DFT results

Mn2MoSi [Fm-3m] | r2SCAN with the coupling to phonons | Sommerfeld coefficient γ in r2SCAN 5.02 mJ/(mol K²)
IrPr2Pt3 [R-3m] | r2SCAN with the coupling to phonons | Sommerfeld coefficient γ in r2SCAN 20.25 mJ/(mol K²)
ScTi2N [Cmmm] | r2SCAN with the coupling to phonons | Sommerfeld coefficient γ in r2SCAN 12.67 mJ/(mol K²)